DFT results

* Al2NP (R3m), biaxial ε_∥ = +1.5%, (0001) plane: PET-MAD-S 1.6 (machine-learned potential) energy relative to the unstrained cell 4.722 meV/atom, mean in-plane stress, positive in tension 3.292 GPa
* Cu3V2Sb4 (P63/mmc), -2.25% uniaxial strain along [1-100], other dimensions held: SevenNet-0 (machine-learned potential) energy relative to the unstrained cell 4.999 meV/atom, uniaxial stress, positive in tension -3.925 GPa
* rhombohedral BiFeO3 (R3c), +3.6% biaxial strain in the (0001) plane: MACE-MPA-0 (machine-learned potential) energy relative to the unstrained cell 28.86 meV/atom, mean in-plane stress, positive in tension 9.333 GPa
* B20 CoSi (P2_13), under biaxial strain of +1% in the (001) plane, other dimensions fixed: PET-OMAD-S (machine-learned potential) energy relative to the unstrained cell 3.372 meV/atom, mean in-plane stress, positive in tension 4.993 GPa
* Pb5SSeTe3 (I4mm), -1.6% [001] uniaxial strain: GFN1-xTB (tight binding) energy relative to the unstrained cell 5.151 meV/atom, uniaxial stress, positive in tension -4.357 GPa
* PtSe2, two-dimensional (2D) nanosheet, uniaxial strain of +2% in the sheet plane, transverse to the shortest primitive vector: PET-OMAD-S+D3(BJ) (machine-learned potential) energy relative to the unstrained cell 2.430 meV/atom, uniaxial stress, positive in tension 1.015 N/m
* In3GaP4 (R3m), [0001] axis strained by +3%, remaining dimensions unchanged: MACE-MPA-0 (machine-learned potential) energy relative to the unstrained cell 8.568 meV/atom, uniaxial stress, positive in tension 3.534 GPa
* TiO2 (Fd-3m), -1.5% biaxial strain in the (110) plane: GFN1-xTB (tight binding) energy relative to the unstrained cell 2.689 meV/atom, mean in-plane stress, positive in tension -1.348 GPa
* CsSnBrI2 perovskite (P4/mmm), under biaxial strain of +1.5% in the (001) plane, other dimensions fixed: r²SCAN (remark: doubtful) energy relative to the unstrained cell 2.783 meV/atom
* AgReO4 (I41/a), +3.6% biaxial strain in the (100) plane, other dimensions held: PET-OMAD-S (machine-learned potential) energy relative to the unstrained cell 10.37 meV/atom, mean in-plane stress, positive in tension 3.057 GPa
* K2LiOs2O6 (R-3), -0.8% [0001] uniaxial strain: SevenNet-l3i5 (machine-learned potential) energy relative to the unstrained cell 0.290 meV/atom, uniaxial stress, positive in tension -0.820 GPa
* delafossite CuAlO2 (R-3m), biaxial ε_∥ = -1.6%, (0001) plane: WC energy relative to the unstrained cell 5.827 meV/atom, mean in-plane stress, positive in tension -6.127 GPa
* SrMg3 (P63/mmc), +0.75% biaxial strain in the (0001) plane: r²SCAN (remark: doubtful) energy relative to the unstrained cell 0.229 meV/atom
* TiSn3Se8 (P-3m1), -2% [1-100] uniaxial strain: MACE-MPA-0+D3(BJ) (machine-learned potential) energy relative to the unstrained cell 2.690 meV/atom, uniaxial stress, positive in tension -1.744 GPa
* alpha-LiAlO2 (R-3m), +0.5% biaxial strain in the (11-20) plane: LDA energy relative to the unstrained cell 0.323 meV/atom, mean in-plane stress, positive in tension 1.839 GPa
* TiMoSe4 (P-6m2), +1% uniaxial strain along [0001]: LDA energy relative to the unstrained cell 0.226 meV/atom, uniaxial stress, positive in tension 0.428 GPa